Calculated properties

DFT-LDA predicts that Yb-substituted wurtzite GaN (8.33% cation-site substitution) (stress-free, one quasi-random Ga44Yb4N48 cell) (remark: not checked against measurements) has a low-frequency dielectric constant for E ⊥ c, clamped cell of 10.06 and an ε$_∥$(0) for E ∥ c at fixed strain of 11.39.
DFT (PBEsol) predicts that wurtzite GaN with Zn on 8.33% of the cation sites and Ti on 8.33% of the cation sites ((0001) film at -2% biaxial strain, one quasi-random Ga40Zn4Ti4N48 cell) (remark: not checked against measurements) has a low-frequency dielectric constant for E ⊥ c, clamped cell of 10.60 and an ε$_∥$(0) for E ∥ c at fixed strain of 12.59.